Compound & Case & Functional & Remark & Initial-state Ga 1s core-level shift (CLS) from the mean Ga binding energy in the defect-free film [eV] & Initial-state gallium 1s core-electron binding energy minus that of the same atom without the defect [eV] \\
\hline
amorphous InGaZnO$_{4}$ generated with a cooling rate of 270 K/ps & Ga atom (bonded to 4 O; 3.48 Å from the defect) at an O vacancy (charge 0; the missing O was bonded to 1 In, 1 Ga and 1 Zn; nearest metals Zn at 1.3 Å, Ga at 2.0 Å, In at 2.4 Å, Ga at 3.2 Å and Ga at 3.5 Å) & r2SCAN & not checked against measurements; a learned potential made the glass; with the core hole its sign may differ & 0.01 & -0.16 \\